The initial uptake of tricarbonyl(trimethylenemethane)ruthenium after the inhibitor trimethylamine (100 Pa; a layer with a one-molecule gap in each cell wherever it stays) on bare Ru(0001) versus methylated amorphous SiO2 (a model of SiOCH), with 2.8 Si-CH3 and 1.4 OH per nm² (precursor at 10 Pa) was studied in transition-state theory on r2SCAN+rVV10 (no better than guessing on published processes) (remark: this method missed its lab check on sticking probabilities; first steps on ideal surfaces, not a film's selectivity; one patch of a glass that a learned potential made; the slab may have a lower form; this approach missed its lab check on selectivity; uptake on Ru(0001) is rough; uptake on SiOCH may be too low), where its log10 of the uptake rate ratio of Ru(0001) to SiOCH at 150 °C equals 10.6.